Q: What does DFT (LDA) give for the Si<sub>N</sub> defect (site 2 of 4) in triclinic In<sub>3</sub>N<sub>2</sub>P in P1 (1 out of 16) (remark: doubtful: it includes the strain energy of another functional's geometry)?
A: The substitution energy is 2.0 eV.

Task: estimate the r²SCAN+D3(BJ)-ATM result for a 2D sheet of monoclinic ZrPtSSe<sub>3</sub> in Pm (2 ML) (remark: doubtful).
Answer: mean electron effective mass 0.42 m_e

Task: estimate the MACE-MPA-0+D3(BJ) (machine-learned potential) result for the V<sub>O</sub> (q = 0) defect (site 3 of 3) in orthorhombic BiGaO<sub>3</sub> in Pmc2<sub>1</sub> (relative to the pure elements, supercell of 30 atoms).
Answer: formation energy 3.7 eV

Q: What does DFT-r2SCAN give for the Re<sub>In</sub> defect in orthorhombic lanthanum indate (1 out of 8)?
A: The net spin moment of the cell is 2 μB.

Q: What does mBEEF give for the O<sub>Cl</sub> defect (site 1 of 2) in trigonal Bi<sub>2</sub>STeCl<sub>2</sub> in P3m1 (1 out of 8) (remark: doubtful: the moment doesn't fit the electron count, so bands are partly filled on this k-mesh)?
A: The net spin moment of the cell is 0.779 μB and the largest spin moment on one atom is 0.323 μB.

Q: What does DFT (LDA) give for the Mg<sub>Zn</sub> defect in tetragonal TiAu<sub>3</sub>Zn<sub>2</sub> in P4/mmm (1 out of 8) (remark: doubtful: it includes the strain energy of another functional's geometry)?
A: The substitution energy is -0.7 eV.

Q: What does PBEsol+U give for orthorhombic Cs<sub>2</sub>InCrI<sub>3</sub>Cl<sub>3</sub> in Fmm2?
A: The net magnetic moment is 0.3 μB/atom.

Task: estimate the DFT-PBEsol result for V substituting for Ti (site 3 of 3) in Ti3SiO8 in Pm (1 in 6).
Answer: substitution energy 2.6 eV

Task: estimate the optB88-vdW result for tetragonal LaZnRhGe<sub>2</sub>(100) surface in I-4m2 (t<sub>film</sub> = 6.2 Å).
Answer: density of states within about 0.2 eV of the Fermi level 0.672 states/eV per atom

Q: What does PET-OMAD-S (machine-learned potential) give for monoclinic KAgInCl<sub>6</sub> in C2?
A: The shear modulus (Hill average) is 5.71 GPa, the Young's modulus (Hill average) is 15.20 GPa, the Poisson's ratio (Hill average) is 0.330, the longitudinal speed of sound in a polycrystal is 2.720 km/s, the transverse speed of sound in a polycrystal is 1.370 km/s and the elastic Debye temperature is 149.3 K.

Task: estimate the DFT-r2SCAN result for a neutral Mo-on-W antisite (site 1 of 2) in NbW2MoTe8 in P3m1 (36-atom cell, from the pure elements) (remark: doubtful: it includes the strain energy of another functional's geometry).
Answer: formation energy -0.7 eV

Q: What does WC give for a (110)-oriented film of ScRu<sub>2</sub>Bi (with a thickness of about 9 Å) (remark: doubtful)?
A: The work function is 3.8 eV.

Task: estimate the DFT-PBEsol result for the V<sub>O</sub> (q = 0) defect (site 1 of 3) in orthorhombic Cs<sub>3</sub>ReO<sub>5</sub> in Cmcm (relative to the pure elements, supercell of 36 atoms).
Answer: formation energy 3.4 eV

Task: estimate the DFT-HSE06 result for orthorhombic K<sub>2</sub>PdS<sub>2</sub>(100) surface in Pbam (t<sub>film</sub> = 6.8 Å).
Answer: calculated band gap 2.2 eV

Task: estimate the DFT-r2SCAN result for tetragonal ScNi<sub>2</sub>P<sub>2</sub>(100) surface in I4/mmm (t<sub>film</sub> = 5.6 Å).
Answer: surface energy 1.7 J/m2

Task: estimate the PET-OMat-S (machine-learned potential) result for hexagonal TaNb<sub>3</sub>C<sub>2</sub>N<sub>2</sub>(11-20) surface in P-6m2 (t<sub>film</sub> = 7.5 Å).
Answer: surface energy 2.7 J/m2

Q: What does BEEF-vdW give for the V<sub>Pb</sub> (q = 0) defect (next to 2 Se and 4 Te) in orthorhombic Pb<sub>4</sub>SeTe<sub>3</sub> in Cmmm (relative to the pure elements, supercell of 32 atoms) (remark: doubtful: it includes the strain energy of another functional's geometry)?
A: The formation energy is 2.1 eV.

Q: What does BEEF-vdW give for orthorhombic Fe<sub>4</sub>Co(010) surface in Fmmm (t<sub>film</sub> = 7.9 Å) (remark: doubtful: it includes the strain energy of another functional's geometry)?
A: The surface energy is 2.4 J/m2.

Q: What does HISS+SOC give for the (110) surface of Ba2CaSeO6 in Fm-3m (8.7 Å film)?
A: The ionization energy is 6.6 eV.

Task: estimate the HISS result for monoclinic Hf<sub>2</sub>Ti<sub>3</sub>Ge<sub>4</sub>(010) surface in P2<sub>1</sub>/c (t<sub>film</sub> = 10.3 Å) (remark: doubtful: it includes the strain energy of another functional's geometry).
Answer: surface energy 2.3 J/m2

Q: What does PBEsol+SOC give for tetragonal NdZnAsO in P4/nmm?
A: The net magnetic moment is 0.7 μB/atom.

Q: What does DFT-PBEsol give for a neutral In-on-Ca antisite in Ca3Pd2In3Ge in P31m (27-atom cell, from the pure elements)?
A: The formation energy is 1.1 eV.

Q: What does DFT-r2SCAN give for tetragonal LaNiCuAl<sub>2</sub>(100) surface in P4/nmm (t<sub>film</sub> = 10.6 Å)?
A: The mean distance to the nearest neighbour is 2.559 Å, the distance between the film's outermost nuclei is 8.781 Å and the shortest distance between two atoms is 2.379 Å.

Q: What does DFT-r2SCAN give for a (11-20)-oriented film of MgScIr<sub>2</sub>Ga<sub>2</sub> (t ≈ 9 Å, outermost Ga atoms replaced with Al)?
A: The work function is 4.5 eV.

Q: What does DFT (LDA) give for the V<sub>Se</sub> (q = 0) defect in a sheet of Hf<sub>3</sub>S<sub>2</sub>SeTe<sub>3</sub> (36-atom host supercell)?
A: The largest spin moment on one atom is 0.000 μB.

Task: estimate the SOGGA result for Zr4IrPt3Ga2Al2 in Imm2.
Answer: density of states within about 0.4 eV of the Fermi level 0.694 states/eV per atom

Task: estimate the DFT-PBEsol result for orthorhombic NbVN<sub>2</sub>(100) surface in Imm2 (t<sub>film</sub> = 8.5 Å).
Answer: mean distance to the nearest neighbour 2.052 Å, distance between the film's outermost nuclei 7.070 Å and shortest distance between two atoms 1.950 Å

Task: estimate the DFT-r2SCAN result for MoRhP in Pnma.
Answer: lattice constant a 5.948 Å, lattice constant b 3.918 Å, lattice constant c 6.978 Å, density 9.388 g/cm³, mean distance to the nearest neighbour 2.296 Å and shortest distance between two atoms 2.280 Å

Task: estimate the DFT-r2SCAN result for the In<sub>Ga</sub> defect in hexagonal Ba<sub>4</sub>SrGaAl<sub>5</sub> in P-6m2 (1 out of 4).
Answer: density of states within about 0.4 eV of the Fermi level 0.615 states/eV per atom

Q: What does PET-OMAD-S (machine-learned potential) give for Ge substituting for Ga (site 2 of 3) in Y2Pt3PdGa4 in C222 (1 in 12)?
A: The substitution energy is 0.1 eV.

Task: estimate the DFT-PBEsol result for the (100) surface of CsRbSb2S4 in C2 (11.8 Å film).
Answer: ionization energy 4.7 eV

Q: What does Stillinger-Weber (force field) give for orthorhombic CdHg<sub>2</sub>Se<sub>2</sub>Te(110) surface in Cmc2<sub>1</sub> (t<sub>film</sub> = 6.6 Å)?
A: The surface energy is 0.6 J/m2.